DFT results

[r2SCAN+rVV10] rhombohedral Rb8I4Br3Cl (R-3m): rms vibrational amplitude of chlorine in the c direction at 298 K = 0.186 Å, rms displacement of Cl perpendicular to c at 298 K = 0.185 Å